a single Co adatom on Cu(110) | RPBE (remark: the same calculation in r2SCAN+rVV10 missed its lab check on barriers) | surface migration energy by the hopping mechanism, easiest direction: 0.300 eV | hopping diffusion barrier E_hop along the next-easiest direction after the easiest: 1.298 eV | energy barrier for the exchange mechanism with a surface atom: 0.255 eV